Computed values

MEAM (force field) gives B2 CoFe (Pm-3m) (+2% biaxial strain in the (001) plane) an E(ε) − E(0) of 4.602 meV/atom and a direction-averaged in-plane stress σ_ip (positive for tension) of 3.253 GPa.
DFT-PBE gives In4PAs3 (No. 25) (+3.6% equibiaxial strain in (001)) a direction-averaged in-plane stress σ_ip (positive for tension) of 2.255 GPa.